DFT results

At the HSE06 level, a nanosheet of WMo$_{3}$S$_{8}$ shows a CBM depth below vacuum of 3.9 eV. At the CHGNet 0.3.0 (machine-learned potential) level, ZnMgSe$_{2}$ (space group #123) shows an atomic volume of 20 A^3/atom. At the LDA level, PbCuO$_{2}$ (space group #99) (remark: doubtful) shows a density of states within about 0.2 eV of the Fermi energy of 0.269 states/eV per atom. At the HSE06 level, the (110) surface of rock-salt BaS (space group Fm-3m) (6.7 Å film) shows an E$_{vac}$ − E$_{VBM}$ of 4.0 eV. As measured, BaS (cubic, Fm-3m) has an ionisation energy of 4.9 eV (298 K, photoelectric threshold). At the optB86b-vdW level, the (110) rocksalt zirconium monocarbide surface (space group #225) (10.0 Å film) shows a density of states within about 0.2 eV of the Fermi energy of 0.334 states/eV per atom. According to r2SCAN, the neutral lead vacancy (VPb) in TiHfPb$_{2}$O$_{6}$ (space group #38) (30-atom cell, from the pure elements) (remark: doubtful: it includes the strain energy of another functional's geometry) has an energy of formation of 5.1 eV. At the PBEsol level, GaAlH$_{6}$ (space group #74) shows an average high-frequency dielectric constant of 4.823 and a long-wavelength index of refraction (isotropic average) of 2.196. At the PBEsol level, the (11-20) wurtzite gallium antimonide surface (10.8 Å film) shows an E$_{surf}$ of 0.5 J/m². According to PBEsol, hcp Hf (space group P63/mmc) (remark: doubtful) has a Fermi velocity averaged over the Fermi surface of 3.507 10⁵ m/s. According to PBEsol+D3(BJ), Bi$_{3}$As$_{5}$ (space group #160) has a density of states within about 0.4 eV of the Fermi energy of 0.214 states/eV per atom. At the rev-vdW-DF2 level, the (100) matlockite-type BaFCl surface (4.4 Å film) shows an E$_{vac}$ − E$_{VBM}$ of 7.6 eV. At the LAK level, germanium substituting for phosphorus (GeP) in Al$_{2}$PAs (space group #115) (1 in 8) (remark: doubtful: it includes the strain energy of another functional's geometry) shows an energy of substitution of 2.7 eV.